Calculated properties

At the GGA-PBEsol level, Cd3HgZn2Te6 (P3m1) (at 0.5 GPa) shows a volume per atom of 31.7 Å3/atom.
At the r²SCAN level, RhNiSi4 (R-3m) shows a density of 5.425 g/cc, a mean nearest-neighbor separation of 2.357 angstrom, a unit cell dimension a of 3.888 angstrom, a unit cell dimension c of 19.22 angstrom and a Rh-site bond length averaged over the 8 nearest neighbours of 2.416 angstrom.
At the GGA-PBEsol level, In₃P₂As (Imm2, no. 44) (remark: without LO-TO splitting) shows a highest phonon wavenumber at q = 0 (without LO–TO splitting) of 323 cm^-1.
At the r²SCAN level, vacancy-ordered double perovskite Rb₂WCl₆ shows a density of states N(E) averaged over approximately E_F ± 0.2 eV of 1.279 states/eV per atom.
At the r²SCAN level, Cu₇Al (Fm3̄m, no. 225) shows a density of states N(E) averaged over approximately E_F ± 0.2 eV of 0.250 states/eV per atom.
According to GGA-PBEsol, NbWCN (I4₁md, no. 109) has a volume per atom of 10.5 Å3/atom.
At the r²SCAN level, TiSiC₂ (R3m, no. 160) (+1% biaxial strain in the (0001) plane) (remark: without LO-TO splitting) shows a highest phonon wavenumber at q = 0 (without LO–TO splitting) of 819 cm^-1.
According to HISS, LaBr₂Cl (Cmcm, no. 63) has a Hill shear modulus of 6.56 GPa, a VRH Young's modulus of 16.50 GPa, a maximum zone-centre vibrational frequency of the computational cell of 230.7 cm^-1, a VRH Poisson's ratio of 0.258, a longitudinal wave speed c_L in a polycrystal of 2.189 km s⁻¹ and a transverse elastic wave velocity in the polycrystal of 1.251 km s⁻¹.
At the GGA-PBEsol level, RuCu3Al4 (Cmmm) shows a density of states N(E) averaged over approximately E_F ± 0.2 eV of 0.331 states/eV per atom, a Hill shear modulus of 67.98 GPa, a VRH Young's modulus of 177.7 GPa, a VRH Poisson's ratio of 0.307, a longitudinal wave speed c_L in a polycrystal of 6.165 km s⁻¹ and a transverse elastic wave velocity in the polycrystal of 3.255 km s⁻¹.
According to GGA-PBEsol, SrLa₂Se₃ (P3̄m1, no. 164) has a min. optical phonon freq. at Γ (imag. as negative) of 86.61 cm^-1, a basal-plane ρ_e-ph at room temperature of 28.72 μΩ cm, a phonon-limited electrical resistivity ρ_c at room temperature of 77.72 μΩ cm, an electron-phonon coupling strength λ of 0.275 and a conduction-electron mean free path at room temperature of 7.572 nm.
According to PET-OMat-S (machine-learned potential), Sn₃Ge₂SiN₈ (R3m, no. 160) has an incompressibility of 189 GPa.
According to SOGGA, CdZrZnSn (Pmmm, no. 47) has a heat of formation of -0.34 eV/atom.
At the HSE level, Pb4STe3 (C2/m) (-0.75% uniaxial strain along [010]) shows a computed band gap E_g of 1.06 eV.
According to OFR2, Zr4PtGe (I422) has a volume per atom of 19.8 Å3/atom.
At the GGA-PBEsol level, manganese (R3̄m, no. 166) (+2% biaxial strain in the (0001) plane) shows a min. optical phonon freq. at Γ (imag. as negative) of 112.3 cm^-1.
According to LDA, Sr₂CuO₂F₂ (I4/mmm, no. 139) has a volume per atom of 13.5 Å3/atom.
At the EAM (force field) level, AgCu₂Al (P6̄m2, no. 187) shows a Hill shear modulus of 27.89 GPa, a VRH Young's modulus of 76.84 GPa, an elastic modulus C11 of 157.2 GPa, an elastic modulus C12 of 101.8 GPa, an elastic modulus C13 of 73.64 GPa and an elastic modulus C33 of 137.9 GPa.
According to HSE, LaCdAsO (P4/nmm, no. 129) (on the lattice of LaZnAsO) (remark: without LO-TO splitting) has a highest phonon wavenumber at q = 0 (without LO–TO splitting) of 433 cm^-1.
According to LAK, rhombohedral bismuth ferrite (R3c, no. 161) (-3% biaxial strain in the (0001) plane) has a net magnetization of 0.00 μB per atom. Experimentally, BiFeO3 (perovskite) has a saturation moment per atom of 0.01 μB (in a saturating field, 5 K, weak ferromagnetism of canted antiferromagnet, epitaxial film, SQUID magnetometry).
According to PET-OMat-S (machine-learned potential), BaPtWO₆ (P312, no. 149) (remark: without LO-TO splitting) has a highest phonon wavenumber at q = 0 (without LO–TO splitting) of 714 cm^-1.
At the GGA-PBEsol level, lithium indium selenide (I4̄2d, no. 122) (on the lattice of LiGaSe2) shows a min. optical phonon freq. at Γ (imag. as negative) of 45.14 cm^-1, an ε_∞ (isotropic average) of 6.260, a static refractive index n(0) averaged over directions of 2.502 and a n_e − n_o of 0.019. Measurements on LiInSe2 (Pna21) find a refractive index of 2.2522 (single crystal, at 10000 nm, middle principal value, as-grown crystal, n_Y).
At the r²SCANh level, lithium cesium sulfate (F4̄3m, no. 216) shows a computed band gap E_g of 6.86 eV.
At the r²SCAN level, Cd₃MgSTe₃ (P3m1, no. 156) shows a hole effective mass m_h* harmonically averaged over directions of 0.309 m_0.
According to HSE, Ca₂BiBr (R3̄m, no. 166) (+2% uniaxial strain along [0001]) has a volume per atom of 33.8 Å3/atom.